DFT results

V on Ti's site in Ca2TiO4 (space group Pnma) (in the growth that favours it most) was studied in r2SCAN with HSE06 band edges, where its E_form at the VBM (q = 0) equals 0.06 eV. Within r2SCAN, Ir-193 Mossbauer data on tetragonal Hf₂MoIr (space group #123) is found to have an Ir quadrupole splitting of 4.56 mm/s, a principal component of the electric field gradient at the iridium site of 29.6 ×10²¹ V/m² and an Ir quadrupolar asymmetry parameter ηQ of 0.00.